Calculated properties

1. Cu2TiF6 (P-31m): DFT-r2SCAN calculated density 4.542 g/cm³, nearest-neighbor distance averaged over all atoms 1.963 Å, cell length a 5.081 Å, unit cell dimension c 4.725 Å, mean Cu-site bond distance (CN = 6) 2.170 Å
2. RuPb (Pm-3m): DFT-r2SCAN cell volume per atom 18.1 Å3/atom
3. CdSnGeZnS4 (No. 6): DFT-r2SCAN ΔHf -0.57 eV atom⁻¹
4. LiMgSb (No. 186): TASK electron band mass 0.41 m_0
5. ordered CaGa0.5Al0.5 (No. 160): r2SCAN-L calculated energy band gap 0.00 eV
6. CdScGaSe2Te2 (No. 5): MACE-MPA-0 (machine-learned potential) Hill shear modulus 10.41 GPa, Hill-averaged Young's modulus 27.11 GPa, VRH Poisson's ratio 0.302, longitudinal sound velocity vl (polycrystalline) 2.809 km s⁻¹, transverse acoustic velocity vT in polycrystalline form 1.496 km s⁻¹, Debye temperature from elastic wave velocities 155.7 K
7. Ti2CoS3 (No. 182): PET-OMat-S (machine-learned potential) (remark: not the ground state) ΔHf -1.02 eV atom⁻¹
8. Au4Pd3 (No. 139): DFT-PBEsol Hill shear modulus 43.82 GPa, Hill-averaged Young's modulus 122.0 GPa, elastic tensor component C11 253.6 GPa, elastic tensor component C12 135.3 GPa, elastic tensor component C13 173.1 GPa, elastic tensor component C33 216.9 GPa
9. tetrabromosilane (SiBr4) (No. 121), at 1 GPa: vdW-DF2 frequency of the lowest Γ-point optical mode (negative values denote imaginary frequencies) 50.27 1/cm
10. Pd5SiP (No. 123): DFT (LDA) cell volume per atom 14.0 Å3/atom
11. SrAu2CuGe (Imm2): PET-MAD-S 1.6 (machine-learned potential) (remark: without LO-TO splitting) ω_max(Γ) 233 1/cm
12. In4AlGaN6 (No. 6), [100] axis strained uniaxially by +2%: GFN1-xTB (tight binding) cell volume per atom 15.7 Å3/atom
13. Fe3PbSb2 (No. 187): DFT-HSE06 magnetic moment per atom 1.61 μB/atom
14. TaW3Mo4 (No. 47), (100) biaxial strain, ε∥ = +1.5%, ε⊥ = 0: EAM (force field) ΔE vs. the undeformed cell 14.16 meV atom⁻¹, average of the two in-plane principal stresses (tension taken as positive) 9.218 GPa
15. Si2N2O (Cmc21), -0.8% biaxial strain in the (100) plane: DFT-PBEsol ΔE vs. the undeformed cell 1.300 meV atom⁻¹, average of the two in-plane principal stresses (tension taken as positive) -2.175 GPa
16. CoGe2Al6 (No. 189): DFT-r2SCAN cell volume per atom 15.8 Å3/atom